Simulation summary

DySbO3 [Pnma]
functional: r2SCAN
remark: 4f moments left out
magnetic moment: 0.0 μ_B/atom

Ba3YIn2O4 [P-42m]
functional: r2SCAN
specific surface energy of the easiest face in its most favourable termination: 0.39 J/m²
work function ϕ of the energetically favoured termination of the easiest-to-form crystal face: 0.91 eV

RhPdP [Pnma], (011) surface
functional: r2SCAN
E_vac − EF: 4.7 eV

GeSi₄H₂ [P3̄m1, trigonal]
functional: r²SCAN+D4
ρ: 2.47 g/cm3
formation energy ΔEcp relative to the most competing phases: 42 meV/atom